Computed values

crystal & space group & system & functional & work function [eV] \\
\hline
SrV6O11 & P63/mmc & (10-11) surface, ending in 3 O (out of 4 O) over V and VO4 & r²SCAN & 4.7 \\
tetragonal ordered CuGa$_{0.5}$Al$_{1.5}$(100) & P$\bar{4}$m2 & terminated by half a layer of CuGaAl over CuAl$_{2}$ & r²SCAN & 4.4 \\
CaPtSi & P21/c & (100) surface, ending in Ca over Si & r²SCAN & 2.8 \\
orthorhombic MgAg$_{3}$Zn$_{4}$(011) & Immm & terminated by half a layer of Zn over Ag & r²SCAN & 4.2 \\
monoclinic La$_{2}$Y$_{3}$Si$_{4}$(001) & P2$_{1}$/c & terminated by half a layer of Y over La & r²SCAN & 3.0 \\
tetragonal SrCu$_{9}$Sn$_{4}$(001) & I4/mcm & terminated by half a layer of Sr over 2 Cu & r²SCAN & 3.4 \\
orthorhombic CuMnCrO$_{4}$(001) & Imma & terminated by Cu over Mn$_{2}$O$_{4}$ & r²SCAN & 4.4 \\
211 MAX phase Ta$_{2}$AlC(10$\bar{1}$0) & - & terminated by 2 C over Ta$_{2}$Al & r²SCAN & 5.0 \\
Nb3VSe6 & P6322 & (10-10) surface, ending in Nb2Se4 over Nb2VSe4 & r²SCAN & 4.5 \\
Ca2RhAl3 & P63/mmc & (10-11) surface, ending in half a plane of Al over Ca & r²SCAN & 2.7 \\
B2 MgAg(100) & - & terminated by Ag over Mg & r²SCAN & 4.1 \\
cubic Ti$_{6}$Pt$_{7}$Al$_{16}$(100) & Fm$\bar{3}$m & terminated by 4 Al over Ti & r²SCAN & 4.3 \\
orthorhombic LaPdIn$_{4}$(100) & Cmcm & terminated by LaPdIn$_{4}$ over LaPdIn$_{4}$ & r²SCAN & 4.0 \\
La6Mg23C & Fm-3m & (110) surface, ending in La2Mg11C over 2 Mg & r²SCAN & 3.4 \\
B2 SmZn(111) & - & terminated by Sm over Zn & r²SCAN & 2.5 \\
alpha-ThSi2-type lanthanum digermanide(103) & I4$_{1}$/amd & terminated by Ge over LaGe & r²SCAN & 4.0 \\
trigonal Hf$_{2}$ZrC$_{3}$(10$\bar{1}$0) & P$\bar{3}$m1 & terminated by C (out of HfC) over Hf (out of HfC) and ZrC & r²SCAN & 5.0 \\
orthorhombic TaNi$_{2}$TeSe(001) & Pnma & terminated by TeSe over 2 Ni & r²SCAN+rVV10 & 4.7 \\
orthorhombic Sc$_{3}$Si$_{5}$(031) & Fdd2 & terminated by half a layer of Si over 2 Si & r²SCAN & 4.3 \\
NiSi2P3 & Imm2 & (011) surface, ending in Ni over P & r²SCAN & 5.1 \\
tetragonal Mg$_{2}$Ga$_{5}$(100) & I4/mmm & terminated by 3 Ga over MgGa & r²SCAN & 4.4 \\
hexagonal BaPt(10$\bar{1}$1) & P6$_{3}$/mmc & terminated by Pt over Ba & r²SCAN & 3.3 \\
monoclinic Sr$_{2}$Ru$_{2}$Ge$_{2}$N(001) & C2/m & terminated by Sr over Ge & r²SCAN & 2.4 \\
YAg2 & I4/mmm & (101) surface, ending in half a plane of Ag over Y & r²SCAN & 3.6 \\